Formula  Symmetry  Functional  Electronic DOS in a window of about ±0.2 eV centered on the Fermi energy [states/eV per atom]  Arithmetic mean of the Voigt and Reuss shear moduli [GPa]  E_Hill [GPa]  Isotropic Poisson ratio (VRH)  Polycrystalline longitudinal sound velocity [km s⁻¹]  Polycrystalline transverse sound velocity [km s⁻¹]
monoclinic VTi2C2  C2/m, No. 12  DFT-PBEsol  0.596  121.3  303.8  0.252  8.521  4.906